Simulation summary

According to DFT-PBE, Cu3Au-type Pt3In has a magnetic moment of 0.0 μB per atom.
At the HSE06+D3 level, monoclinic Na2PbHg3Cl12 (sodium lead mercury chloride) (No. 12) shows a magnetic moment of 0.0 μB per atom.